crystal; symmetry; case; experiment; functional; computed band gap [eV]
delafossite YCuO2; R-3m; -; YCuO2 (phase not stated): optical gap 3.5 eV; r2SCAN+rVV10; 2.9
PtHf6Mo11O48; Cm; -; -; HSE06 hybrid DFT; 2.8
ScGeTe₃; P3̄1m, no. 162; start: r²SCAN; -; GW (G0W0 from r2SCAN); 1.3
BaSi₃O₄; P6̄2c, no. 190; -; -; HSE06 hybrid DFT; 2.2